Simulation summary

- Mn3Cr3Fe5Si5 (R3m): MACE-MPA-0 (machine-learned potential) volume 11.2 Å^3/atom
- PdHg(001) (P213), thickness t = 13.0 Å: HSE12 (remark: doubtful: it includes the strain energy of another functional's geometry) surface energy per unit area 0.73 J/m2
- Nb3WC4(11-20) (R-3m), thickness t = 7.8 Å: DFT-PBEsol average DOS within approximately ±0.2 eV of the Fermi level 0.538 states/eV per atom
- WTiO4(001) (P21), thickness t = 15.2 Å: HISS+SOC (remark: doubtful: it includes the strain energy of another functional's geometry) surface energy per unit area 1.33 J/m2
- GaGe2Bi(110) (I-42d), thickness t = 6.4 Å: HSEsol (remark: doubtful) work function Φ 4.65 eV
- CsAu2P (Cmcm): N12 formation energy -0.36 eV/atom
- Sc4S (R-3m): PET-MAD-S 1.6 (machine-learned potential) VRH shear modulus G 30.60 GPa, Hill Young's modulus E_H 79.03 GPa, elastic stiffness c11 122.9 GPa, elastic stiffness c12 30.72 GPa, elastic stiffness c13 33.99 GPa, elastic stiffness c33 125.5 GPa
- AlHfNbO6 (P42nm): DFT-r2SCAN volume 11.0 Å^3/atom
- Hf2TiTe6 (P-3m1), neutral Ti vacancy, 36-atom cell: HSE06+D3(BJ) (remark: doubtful: the run may have ended in a false, metastable or unconverged electronic or spin state) average DOS within approximately ±0.4 eV of the Fermi level 0.228 states/eV per atom
- BaMgPF(101) (P4/nmm), thickness t = 7.8 Å: r2SCAN+D4+SOC VBM depth below vacuum 4.49 eV
- Ni6BSi2 (P31m), neutral Ni-on-Si antisite, pure-element reservoirs, 27-atom supercell: DFT-HSE06 (remark: doubtful: it includes the strain energy of another functional's geometry) defect formation enthalpy ΔH_f 2.80 eV
- Ba4SnF10(101) (I4/m), thickness t = 10.3 Å: vdW-DF-cx (remark: doubtful) calculated min. direct gap 4.720 eV
- ScAu4 (C2/m), neutral Au vacancy, in the scandium-rich limit, using a cell of 30 atoms: r2SCAN+rVV10 defect formation enthalpy ΔH_f 0.48 eV
- Cu2HfS3(110) (C2/m), thickness t = 3.6 Å: DFT-r2SCAN VBM depth below vacuum 5.58 eV
- Pt3Au (Pmmm): r2SCAN+SOC average DOS within approximately ±0.4 eV of the Fermi level 1.082 states/eV per atom
- MoOBr4 (I4), substitutional F on the O site, on 1 of 5 sublattice sites: DFT (LDA) (remark: doubtful) net spin magnetisation per cell 0.000 μB, largest local spin magnetic moment μ_spin 0.000 μB
- CuIn2Se3Cl(010) (Cm), thickness t = 6.1 Å: DFT-HSE06 VBM depth below vacuum 6.10 eV
- BiSbV2O8 (I-4): DFT-r2SCAN effective mass of electrons 1.03 m₀
- TaV2Ni (Ama2): DFT-HSE06 average DOS within approximately ±0.4 eV of the Fermi level 0.828 states/eV per atom
- Ni3AuSn6(11-20) (R-3m), thickness t = 4.3 Å: MACE-MPA-0 (machine-learned potential) surface energy per unit area 0.65 J/m2
- ZrO2 (P42/nmc), substitutional Mo on the Zr site, on 1 of 8 sublattice sites: GW (G₀W₀@r2SCAN) calculated largest spacing between adjacent energy levels near the Fermi level 3.220 eV, calculated energy gap between occupied and unoccupied states 3.220 eV; vs observed: undoped ZrO2 (tetragonal, P42/nmc): band gap 5.8 eV
- Sc3As2S, (010) film, about 8 Å thick: DFT-PBEsol average DOS within approximately ±0.2 eV of the Fermi level 0.283 states/eV per atom
- In4Ga2Te3Se3 (P3m1), Bi substituting for Te (site 3 of 3), 1 in 9: BLYP+D3 (remark: doubtful: it includes the strain energy of another functional's geometry) substitution energy E_sub 1.41 eV
- Ag3Al4 (R-3m): EAM (force field) (remark: doubtful: it relaxed to a cell whose proportions differ from the given one's by over 8%) softest optical mode frequency at q = 0 (negative if unstable) 33.28 cm-1